First-principles data

With r²SCAN, we obtain for the (11-20) surface of La2Ni3Ge (space group P-6m2) (6.1 Å film) a mean nearest-neighbour (NN) spacing of 2.537 angstrom, a vertical distance between the film's topmost and bottommost nuclei of 4.303 angstrom and a minimum nearest-neighbour distance of 2.242 angstrom.
Calculations on a neutral La-on-Cu antisite defect in LaPt3Cu2 (space group No. 191) (36 atoms per supercell) with HSE06 yield a mean density of states in a window of roughly ±0.4 eV centred on E_F of 0.365 states/eV per atom.
Calculations on the (010) surface of Ba3IrO6 (space group No. 12) (6.0-Å-thick slab) with HISS (remark: not the ground state) yield a valence band maximum below the vacuum level of 5.13 eV.
With HSE06, we obtain for RhCu2In (space group P4/mmm) a mean density of states in a window of roughly ±0.4 eV centred on E_F of 0.197 states/eV per atom.
With HSE06, we obtain for the (10-10) surface of In3Sb2 (space group No. 164) (12.7-Å-thick slab) an electron work function of 4.28 eV.
Calculations on the (100) surface of BaMgPtGe2 (space group No. 119) (4.4-Å-thick slab) with LDA (remark: doubtful: it includes the strain energy of another functional's geometry) yield a surface energy of 0.84 J/m^2.
With HSE06, we obtain for Cd substituting for In in LaPtPdIn (space group R3m) (1 in 8) a mean density of states in a window of roughly ±0.4 eV centred on E_F of 0.412 states/eV per atom.
Calculations on the (001) surface of Mn3CoSi (space group P213) (6.0 Å film) with HSE06 (remark: doubtful: it includes the strain energy of another functional's geometry) yield a surface energy of 1.28 J/m^2.
Calculations on ZrCuGe (space group No. 129) with r²SCAN yield an a of 3.813 angstrom, a cell length c of 6.717 angstrom, a crystal density of 7.735 g/cm^3, a mean nearest-neighbour (NN) spacing of 2.591 angstrom and a minimum nearest-neighbour distance of 2.492 angstrom.
With GGA-PBEsol, we obtain for a neutral Se vacancy in SrLaTeSe (space group No. 160) (28-site supercell, all Δμ = 0 relative to the elemental phases) an E_f of 4.62 eV.
Calculations on the (110) surface of Co2ZnGe (space group P4/mmm) (10.0 Å film) with HSE06 yield a calculated energy band gap of 0.00 eV.
With GGA-PBEsol, we obtain for Ni replacing Ge in Hf5Ge3 (space group No. 193) (1-in-12 replacement) (remark: doubtful) an energy of substitution of 1.38 eV.